Calculated properties

[r2SCAN+U+rVV10] CdVCl4 in C2/m: hole effective mass along the b axis = 14 m₀, m_h* (5° from c) = 18 m₀, hole effective mass at 5 degrees from the direction perpendicular to the bc plane = 47 m₀
[r2SCAN+rVV10] Cs3LaSm2S6 in C2/m: hole effective mass along the b axis = 0.92 m₀, hole effective mass along the a axis = 0.92 m₀, hole effective mass perpendicular to the ab plane = 3.9 m₀